compound & space group & case & functional & density of states within about 0.4 eV of the Fermi level [states/eV per atom] \\
\hline
tetragonal AlCuPt₂ & P4/mmm & neutral Va(Pt) defect, 32 atoms per supercell & PBE & 0.243 \\
tetragonal PdPtSi & I4̄m2 & neutral Va(Pd) defect, 24 atoms per supercell & AM05 & 0.402 \\